compound & symmetry & system & experiment & theory & result \\
\hline
trigonal Ca$_{3}$Cu$_{2}$ & #164 & - & - & DFT-PBEsol & density of states within about 0.2 eV of the Fermi level 0.886 states/eV per atom; shear modulus (Hill average) 11.97 GPa; Young's modulus (Hill average) 31.91 GPa; elastic constant C11 45.53 GPa; elastic constant C12 24.76 GPa; elastic constant C13 25.21 GPa \\
MgAgSe2O6 & C2/m & +1.2% uniaxial strain along [100] & - & DFT-HSE06 & density of states within about 0.2 eV of the Fermi level 0.163 states/eV per atom; energy relative to the unstrained cell 0.187 meV/atom; uniaxial stress, positive in tension 0.348 GPa \\
Ir2Si & Fm-3m & - & - & SCAN & density of states within about 0.2 eV of the Fermi level 0.774 states/eV per atom; mean Fermi velocity 7.154 10⁵ m/s \\
tetragonal PdNi$_{2}$Al & #123 & [001] axis strained uniaxially by -0.5% & - & DFT-r2SCAN & density of states within about 0.2 eV of the Fermi level 0.604 states/eV per atom; mean Fermi velocity 3.263 10⁵ m/s; spin polarisation near the Fermi level -64.91 %; largest spin moment on one atom 0.446 μB; energy relative to the unstrained cell 0.140 meV/atom; uniaxial stress, positive in tension -0.758 GPa \\
Rh3Al & Pm-3m & on the lattice of Rh3Ga & - & DFT-r2SCAN & density of states within about 0.2 eV of the Fermi level 0.867 states/eV per atom; mean Fermi velocity 3.482 10⁵ m/s; Drude plasma energy (mean over directions) 5.383 eV; resistivity times mean free path, ρλ (mean over directions) 8.077 10⁻¹⁶ Ω m² \\
trigonal MnTeF & #156 & in the unit cell of MnSeF & - & r2SCAN+rVV10 & density of states within about 0.2 eV of the Fermi level 0.261 states/eV per atom; mean Fermi velocity 7.193 10⁵ m/s; spin polarisation near the Fermi level 33.21 %; largest spin moment on one atom 4.120 μB \\
trigonal YTi$_{2}$N$_{3}$ & #164 & - & - & SCAN+rVV10 & density of states within about 0.2 eV of the Fermi level 0.335 states/eV per atom \\
trigonal GeSn$_{6}$C & #156 & ε$_{biax}$ = +2.4% in the (0001) plane, all other strains zero & - & DFT-PBEsol & density of states within about 0.2 eV of the Fermi level 0.356 states/eV per atom; energy relative to the unstrained cell 10.77 meV/atom; mean in-plane stress, positive in tension 2.371 GPa \\
hexagonal chromous sulfide & #194 & in the unit cell of CrSe & unstrained CrS (C2/c): ordered moment = 3.4 μB (for Cr, 77 K) & r2SCAN+rVV10 & density of states within about 0.2 eV of the Fermi level 0.434 states/eV per atom; mean Fermi velocity 2.829 10⁵ m/s; spin polarisation near the Fermi level 100 %; largest spin moment on one atom 3.856 μB \\
orthorhombic MgTi$_{2}$Pt$_{2}$ & #71 & - & - & revTPSS & density of states within about 0.2 eV of the Fermi level 0.873 states/eV per atom; spin polarisation near the Fermi level 34.94 %; largest spin moment on one atom 0.359 μB \\
hexagonal CaMg$_{6}$Sc & #187 & - & - & DFT-PBEsol & density of states within about 0.2 eV of the Fermi level 0.816 states/eV per atom; shear modulus (Hill average) 17.64 GPa; Young's modulus (Hill average) 45.75 GPa; elastic constant C11 58.20 GPa; elastic constant C12 36.07 GPa; elastic constant C13 16.89 GPa \\
orthorhombic Sn$_{2}$SiGe$_{3}$ & #44 & - & - & DFT (LDA) & density of states within about 0.2 eV of the Fermi level 0.085 states/eV per atom \\